| Compound | Symmetry | System | Functional | Remark | E_vac − E_VBM [eV] |
|---|---|---|---|---|---|
| InGa₂Al₂Sb₅(010) surface | Cm | 4.4 Å thick | HSE06 | - | 5.33 |
| Al₂CO(110) surface | I4̄2d | 6.2 Å thick | LAK | - | 5.46 |
| Sr2SbBr | I41/amd | (101) surface, 11.6 Å film | r2SCAN+SOC | - | 3.02 |
| Co₂TeO₃Cl₂ | - | Se_O (site 2 of 2) in a sheet, 1 in every 12 substituted | HSE06 | doubtful | 7.81 |
| Cd₂ZnS₂Te(010) surface | Imm2 | 4.2 Å thick | PBEsol | - | 4.93 |
| MgHfAs2 | R3m | (11-20) surface, 7.6 Å film | HSE06 | - | 4.54 |
| RbSb(010) surface | P2₁/c | 10.7 Å thick | WC | - | 2.57 |
| AmCl₃(0001) surface | P6₃/m | 8.2 Å thick | TASK | - | 6.38 |